Calculated properties

1. TaNbW2S8 in P1, Sc substituting for W (site 2 of 2), 1 in 4: PBE+D3(BJ) electronic density of states near the Fermi level (within about 0.4 eV) 0.452 states/eV per atom